DFT results

monoclinic lanthanum dititanate by SCAN+rVV10 → average electron effective mass 1.56 mₑ
Sb4SSe3Te2 (R3m), -3% biaxial strain in the (0001) plane, other dimensions held by r2SCAN+D3(BJ) (remark: doubtful: the gap is so narrow that the bands may be inverted) → average electron effective mass 0.20 mₑ